When Li2BaAsP [Fmm2] is calculated with LDA (VWN) (remark: doubtful: it includes the strain energy of another functional's geometry), the energy of mixing from Li2BaAs2 and Li2BaP2 in the I4/mmm structure is 8.120 meV/atom.